First-principles data

HSE gives KCu2ScB2S6 in P-3, #147 (remark: without LO-TO splitting) a top zone-centre optical mode of 848 cm⁻¹.
r²SCAN+U gives Li2NiPdO4 in P2/m an atomic volume of 9.2 Å³/atom.